First-principles data

bare wurtzite ZnO(10-10) surface, Si atom (in Cl3Si; bonded to 3 Cl, and to O of the surface) of the adsorbed product of the step Si2Cl6 → SiCl3* + SiCl3* (SiCl3 = trichlorosilyl), coverage 0.75 × 10¹⁴ cm⁻²; r2SCAN ΔSCF on r2SCAN+rVV10 geometries (remark: not checked against measurements; the product may have lower forms); Si 2p3/2 BE shift (reference: Si attached to Si and 3 Cl in Si<sub>2</sub>Cl<sub>6</sub> vapor) -0.51 eV; initial-state Si 2p3/2 binding energy shift with respect to Si bound to 3 Cl and another Si in gaseous Si<sub>2</sub>Cl<sub>6</sub> 0.25 eV; Si 2p3/2 final-state shift vs. Si with 3 Cl and one Si as nearest neighbors in Si<sub>2</sub>Cl<sub>6</sub> vapor -0.76 eV